Crystal	Symmetry	System	Functional	Remark	Defect formation energy [eV]
hexagonal CN2Ta3	#187	neutral H interstitial (H_i), 24-atom cell, from the pure elements	PET-MAD-S 1.6 (machine-learned potential)	-	0.39
orthorhombic Cl4N4SnTiZr2	#42	neutral Zr self-interstitial (Zr_i), 36-atom cell, from the pure elements	MACE-MPA-0+D3(BJ) (machine-learned potential)	-	-1.26
rutile TiO2	P42/mnm	neutral Ti vacancy, under -1% of biaxial strain in the (001) plane, 48-atom cell, O-rich	r2SCAN meta-GGA	doubtful: it includes the strain energy of another functional's geometry	6.32
wurtzite OZn	-	neutral missing Zn atom (v_Zn), 36-atom cell, Zn-rich	AM05	doubtful: it includes the strain energy of another functional's geometry	5.79
monoclinic Al7Ni	#12	neutral N interstitial (N_i), 32-atom cell, from the pure elements	DFT (PBE)	doubtful: it includes the strain energy of another functional's geometry	-0.05
tetragonal Al11NiTi4	#99	neutral missing Al atom (v_Al) (site 7 of 7), 32-atom cell, from the pure elements	PET-OMat-S (machine-learned potential)	-	1.68
hexagonal B2Ru3Y	#191	neutral missing B atom (v_B), 36-atom cell, from the pure elements	DFT (PBEsol)	-	2.42
A15 Nb3Pt	-	neutral antisite Nb on the Pt sublattice (Nb_Pt), 32-atom cell, Nb-rich	DFT (PBEsol)	-	-0.27
trigonal GaIn4N8Sc3	#156	neutral missing N atom (v_N) (site 7 of 8), 48-atom cell, from the pure elements	DFT (PBEsol)	-	4.30
orthorhombic AlAs2Ga	#26	neutral antisite Al on the Ga sublattice (Al_Ga), 32-atom cell, from the pure elements	PET-OMat-S (machine-learned potential)	-	-0.30
WMo3Te8	Pmm2	neutral Te vacancy (site 3 of 4), 24-atom cell, from the pure elements	PET-OMat-S (machine-learned potential)	doubtful: it includes the strain energy of another functional's geometry	2.69
trigonal Hg2MgTe3	#156	neutral antisite Hg on the Mg sublattice (Hg_Mg), 24-atom cell, from the pure elements	DFT (PBEsol)	-	1.36
Mo2Ta2S7Se	P3m1	neutral Mo vacancy (site 2 of 2), 36-atom cell, from the pure elements	SCAN	doubtful: it includes the strain energy of another functional's geometry	6.11
BP	I-4m2	neutral B vacancy, under +1.5% of biaxial strain in the (001) plane, 32-atom cell, B-rich	DFT (PBE)	-	3.94
InP	I-4m2	neutral In vacancy, under +2% of biaxial strain in the (001) plane, 32-atom cell, In-rich	optB88-vdW	doubtful: it includes the strain energy of another functional's geometry	3.42
rhombohedral HgSeTeZn	#160	neutral antisite Te on the Se sublattice (Te_Se), 28-atom cell, from the pure elements	revPBE+D3(BJ)	doubtful: it includes the strain energy of another functional's geometry	0.17